DFT results

compound & space group & functional & remark & heat of formation [eV atom⁻¹] \\
\hline
Ir2BC3 & Fmm2 & DFT-r2SCAN & doubtful: the cell isn't fully relaxed & 0.31 \\
ScNb2Mg2 & I4/mmm & SevenNet-0 (machine-learned potential) & - & 0.18 \\
SnSi2 & Imma & PET-OMat-S (machine-learned potential) & - & 0.33 \\
Hg3Zn5S7Se & P3m1 & DFT-r2SCAN & - & -0.63 \\
Ga2PdSc2 & P4/mbm & SevenNet-l3i5 (machine-learned potential) & - & -0.72 \\
Ta2CaKO6 & Cmmm & TPSS & doubtful: it includes the strain energy of another functional's geometry & -2.79 \\
Al4Cu3Pt & Im-3m & LAK & doubtful: it includes the strain energy of another functional's geometry & -0.41 \\
Sc3Sb2Te & P63/mmc & DFT-PBEsol & - & -1.09 \\
Ag3Nb5 & C2/m & DFT-r2SCAN & - & 0.33 \\
Zn3Be3SeTe5 & P3m1 & DFT (LDA) & doubtful: it includes the strain energy of another functional's geometry & -0.40 \\
Al3OsHf2 & P63/mmc & AM05 & - & -0.56 \\
C6Cl2As2S4 & P21/c & HSE06+D3(BJ) & doubtful: it includes the strain energy of another functional's geometry & 0.16 \\
strontium hexafluoroaurate & P-4m2 & SG4 & doubtful: it includes the strain energy of another functional's geometry & -1.47 \\
SnInPd3Ni & P3m1 & DFT-HSE06 & doubtful: it includes the strain energy of another functional's geometry & -0.52 \\
NiRbCsBr5 & Imm2 & DFT-r2SCAN & - & -1.38 \\
BiLuBa2O6 & C2/m & DFT-HSE06 & - & -2.51 \\